1. Sn₄PbSe₅ (I4/mmm, No. 139), -0.8% biaxial strain in the (001) plane: DFT-PBEsol strain energy E_s 1.736 meV/atom, average in-plane stress (tensile positive) -1.289 GPa
2. CaF2-type nickel disilicide, +3% biaxial strain in the (001) plane, other dimensions held: GFN1-xTB (tight binding) strain energy E_s 14.92 meV/atom, average in-plane stress (tensile positive) 4.849 GPa
3. Pd3Ni3GeSi2 (P-6), -3% biaxial strain in the (0001) plane: DFT-PBEsol (remark: doubtful) strain energy E_s 11.94 meV/atom
4. WSSe (P-3m1, No. 164), +1.5% uniaxial strain along [11-20], other dimensions held: GFN1-xTB (tight binding) strain energy E_s 2.335 meV/atom, longitudinal stress in uniaxial tension (+) or compression (−) 2.720 GPa
5. TiMoS3Se (P3m1), -1% uniaxial strain along [11-20]: GFN1-xTB (tight binding) (remark: doubtful: it relaxed to a cell whose proportions differ from the given one's by over 8%) strain energy E_s 0.578 meV/atom, longitudinal stress in uniaxial tension (+) or compression (−) -1.095 GPa
6. SnOS (P2₁3, No. 198), +3% uniaxial strain along [110]: DFT-r2SCAN (remark: doubtful: it includes the strain energy of another functional's geometry) strain energy E_s 4.070 meV/atom
7. Ga6AsN5 (P31m), +1.2% biaxial strain in the (0001) plane: GFN1-xTB (tight binding) strain energy E_s 2.374 meV/atom, average in-plane stress (tensile positive) 2.134 GPa
8. NbZrHf₂N₄ (P2/m, No. 10), -2.4% biaxial strain in the (001) plane: SevenNet-0 (machine-learned potential) strain energy E_s 13.36 meV/atom, average in-plane stress (tensile positive) -8.089 GPa